## clean (110) surface of molybdenum, tris(tert-butoxy)(hydroxy)silane adsorbed on a full inhibitor layer of butanethiol (bound by BuSH → C4H9S* + ½ H2; 5.9 per nm²), less one molecule per cell,, lateral cell area: 1.54 nm²
rev-vdW-DF2//r²SCAN+rVV10 results
remark: not checked against measurements
adsorption energy for molecular (undissociated) adsorption, negative if favourable: -0.69 eV